Calculated properties

With r²SCAN, we obtain for trigonal RbCaSbI6 (space group #149) a lowest optical phonon at the zone centre (negative if imaginary) of 16.76 cm⁻¹. With PBEsol on HSE06 bands + spin-orbit coupling, we obtain for Sc3InN4 (space group I4/mmm) (at 1.5 GPa) an electron mobility at 300 K (mean over directions) of 411.5 cm²/(V s), an electron mobility at 300 K (in the basal plane) of 577.4 cm²/(V s), an electron mobility at 300 K (along c) of 79.57 cm²/(V s), a hole mobility at 300 K (mean over directions) of 158.3 cm²/(V s), a hole mobility at 300 K (in the basal plane) of 236.8 cm²/(V s) and a hole mobility at 300 K (along c) of 1.447 cm²/(V s).